Calculated properties

We ran DFT-r2SCAN on Y₂ScZr₃N₆(0 1 0) in C2/m, monoclinic (slab thickness = 14.7 Å) and found that its surface energy is 2.5 J/m². We ran DFT-HSE06 on Zn₂ZrF₈(1 0 0) in C2/m, monoclinic (slab thickness = 9.4 Å) and found that its surface energy is 0.3 J/m². When the (100) surface of Rh3BSn in I4/mcm (11.4 Å film) is calculated with DFT-r2SCAN, the surface energy is 1.7 J/m². When IrPt(1 0 0) in P4/nmm, tetragonal (slab thickness = 6.8 Å) is calculated with SevenNet-0 (machine-learned potential), the surface energy is 2.4 J/m².